When tetragonal V3Rb2O8 (No. 100) is calculated with r2SCAN+U, the volume is 17.4 Å³ per atom.

When the (111) face of cubic SnGaRuLi (No. 216) is calculated with r2SCAN meta-GGA, the adsorption energy of whole H2 in r2SCAN is -0.08 eV.

We ran HSE06 hybrid DFT on trigonal ScCu2YTe2Se2 (No. 156) and found that its energy of formation is -1.21 eV per atom.

When Cs4Co2Mo2N7 (P-1) is calculated with HSE06 hybrid DFT, the theoretical least direct gap is 1.52 eV.

We ran r2SCAN+rVV10 on trigonal ScTe (No. 164) and found that its net moment is 0.00 μB per atom.

We ran r2SCAN meta-GGA on Ba4Zr3O8Se2 (I4/mmm) and found that its shear modulus is 63 GPa and its Young's modulus is 155 GPa.

When tetragonal La5Si4 (No. 92) is calculated with r2SCAN meta-GGA (remark: the magnetic order is undecided), the net moment is 0.22 μB per atom.

When rhombohedral Pt3Ni13Sc6Si7 (No. 160) is calculated with r2SCAN meta-GGA, the volume is 13.1 Å³ per atom.

When triclinic CdSb32O47 (No. 1) is calculated with r2SCANh, the net moment is 0.00 μB per atom.

We ran HSE06 hybrid DFT on triclinic V2LaSr5O7N3 (No. 2) and found that its theoretical band gap is 3.51 eV.

We ran HSE06 hybrid DFT on triclinic In3Bi2OF13 (No. 2) and found that its theoretical band gap is 3.45 eV.

When tetragonal Pb7La (No. 123) is calculated with r2SCAN meta-GGA, the energy of formation is -0.23 eV per atom.

We ran r2SCAN+rVV10 on tetragonal SnRb4GeSi2 (No. 82) and found that its bulk modulus is 17 GPa.

When the (11-20) face of trigonal LaPbCaOF5 (No. 156) is calculated with r2SCAN meta-GGA, the surface energy is 0.49 J/m².

When tetragonal BaTiO3 (P4mm) is calculated with r2SCAN meta-GGA, the energy of formation is -3.41 eV per atom. In the lab, it shows a formation enthalpy of -1659.8 kJ/mol (298 K).

We ran r2SCAN meta-GGA on monoclinic Mg3LuCaLiN4 (No. 11) and found that its density is 4.73 g/cm³ and its cohesive energy is 4.32 eV/atom.